| Crystal | Symmetry | Case | Theory | Remark | Result |
|---|---|---|---|---|---|
| HfTi2N3 (01-12) | P-3m1 | slab: large | BEEF-vdW, on RPBE's structures | - | H adsorption energy (BEEF-vdW) -0.33 eV |
| Ni5GaAs (0 0 1) | P4/mmm | slab: large | BEEF-vdW, on RPBE's structures | - | H adsorption energy (BEEF-vdW) -0.61 eV; O adsorption energy (BEEF-vdW) -0.25 eV; BEEF-vdW adsorption energy difference (H minus O) -0.36 eV |
| Nb6Si5 (0 1 0) | Ccce | slab: large | BEEF-vdW, on RPBE's structures | - | H adsorption energy (BEEF-vdW) -0.27 eV |
| Nb7Pd4Pt12Au4 | Cm | (001) surface, slab: large | BEEF-vdW, on RPBE's structures | - | H adsorption energy (BEEF-vdW) -0.04 eV; OH adsorption energy (BEEF-vdW) 0.83 eV; difference in adsorption energies (H minus OH) at the BEEF-vdW level -0.87 eV |
| Cu2Sb-type MnAlGe (0 0 1) | P4/nmm | slab: large | BEEF-vdW, on RPBE's structures | - | H adsorption energy (BEEF-vdW) -0.37 eV; S adsorption energy (BEEF-vdW) -1.06 eV; BEEF-vdW adsorption energy difference (H minus S) 0.69 eV |
| BiPtTe | Pca21 | (010) surface | BEEF-vdW, on RPBE's structures | - | H adsorption energy (BEEF-vdW) 0.21 eV; CO adsorption energy (BEEF-vdW) -0.42 eV; difference in adsorption energies (H minus CO) at the BEEF-vdW level 0.63 eV |
| Nb4Si3P5 (0 0 1) | P-42m | slab: large | BEEF-vdW, on RPBE's structures | - | H adsorption energy (BEEF-vdW) -0.28 eV |
| Cu3Zn2Al (10-12) | P-3m1 | slab: large | BEEF-vdW, on RPBE's structures | - | H adsorption energy (BEEF-vdW) 0.15 eV; CO adsorption energy (BEEF-vdW) -0.46 eV; difference in adsorption energies (H minus CO) at the BEEF-vdW level 0.60 eV |
| ScTa2C3 (01-12) | P-3m1 | slab: large | BEEF-vdW, on RPBE's structures | - | H adsorption energy (BEEF-vdW) -0.48 eV |
| Cs6RhPd23Te12 (0 0 1) | Cm | - | BEEF-vdW, on RPBE's structures | relaxed again to a volume 8% larger than its try's | H adsorption energy (BEEF-vdW) 0.05 eV |
| ZrZnSb2 (0 0 1) | Pmmn | slab: large | BEEF-vdW, on RPBE's structures | - | H adsorption energy (BEEF-vdW) 0.24 eV; OH adsorption energy (BEEF-vdW) 0.45 eV; difference in adsorption energies (H minus OH) at the BEEF-vdW level -0.21 eV |
| La2PrInSbAs2 | P4/nmm | (001) surface, slab: large | BEEF-vdW, on RPBE's structures | - | H adsorption energy (BEEF-vdW) 0.84 eV; CO adsorption energy (BEEF-vdW) -0.49 eV; difference in adsorption energies (H minus CO) at the BEEF-vdW level 1.33 eV |
| Zr2AgH3 (0 0 1) | P4/nmm | - | BEEF-vdW, on RPBE's structures | - | H adsorption energy (BEEF-vdW) -0.10 eV; N adsorption energy (BEEF-vdW) -0.58 eV; BEEF-vdW adsorption energy difference (H minus N) 0.48 eV |
| Ni3Sn | P63/mmc | (0001) surface, slab: large | BEEF-vdW, on RPBE's structures | - | H adsorption energy (BEEF-vdW) -0.64 eV; S adsorption energy (BEEF-vdW) -1.71 eV; BEEF-vdW adsorption energy difference (H minus S) 1.07 eV |
| Heusler Co2TiGe (1 1 0) | - | slab: large | BEEF-vdW, on RPBE's structures | - | H adsorption energy (BEEF-vdW) -0.63 eV; N adsorption energy (BEEF-vdW) -1.42 eV; BEEF-vdW adsorption energy difference (H minus N) 0.79 eV |
| Pd9Ge2Si2Te4 (0 0 1) | Cm | slab: large | BEEF-vdW, on RPBE's structures | - | H adsorption energy (BEEF-vdW) 0.23 eV; S adsorption energy (BEEF-vdW) -0.03 eV; BEEF-vdW adsorption energy difference (H minus S) 0.26 eV |
| Sc10Zr5Ru10Ag9Si | I4 | (001) surface | BEEF-vdW, on RPBE's structures | - | H adsorption energy (BEEF-vdW) -0.75 eV; CO adsorption energy (BEEF-vdW) -2.94 eV; difference in adsorption energies (H minus CO) at the BEEF-vdW level 2.19 eV |
| Pt4PbSb3 | P63/mmc | (10-10) surface, slab: large | BEEF-vdW, on RPBE's structures | - | H adsorption energy (BEEF-vdW) 0.00 eV |
| MgPd2In (1 1 4) | I4/mmm | slab: large | BEEF-vdW, on RPBE's structures | - | H adsorption energy (BEEF-vdW) -0.07 eV; CO adsorption energy (BEEF-vdW) -0.66 eV; difference in adsorption energies (H minus CO) at the BEEF-vdW level 0.59 eV |
| Ni7PdSi8 | P-1 | (-111) surface | BEEF-vdW, on RPBE's structures | - | H adsorption energy (BEEF-vdW) -0.49 eV; S adsorption energy (BEEF-vdW) -1.61 eV; BEEF-vdW adsorption energy difference (H minus S) 1.12 eV |
| Pt4InSb3 | P63/mmc | (10-10) surface, slab: large | BEEF-vdW, on RPBE's structures | - | H adsorption energy (BEEF-vdW) -0.16 eV; CO adsorption energy (BEEF-vdW) -0.77 eV; difference in adsorption energies (H minus CO) at the BEEF-vdW level 0.61 eV |
| Sc2ZrRu2Ag2 (0 0 1) | I4/mmm | slab: large | BEEF-vdW, on RPBE's structures | - | H adsorption energy (BEEF-vdW) 0.17 eV; CO adsorption energy (BEEF-vdW) -0.05 eV; difference in adsorption energies (H minus CO) at the BEEF-vdW level 0.22 eV |
| Pd2ZnSi (1 0 -2) | P2_1 | slab: large | BEEF-vdW, on RPBE's structures | - | H adsorption energy (BEEF-vdW) 0.08 eV; CO adsorption energy (BEEF-vdW) -0.80 eV; difference in adsorption energies (H minus CO) at the BEEF-vdW level 0.88 eV |
| CaCu4Zn5In2 (1 0 1) | P4/mbm | slab: large | BEEF-vdW, on RPBE's structures | relaxed again to a volume 8% larger than its try's | H adsorption energy (BEEF-vdW) 0.11 eV |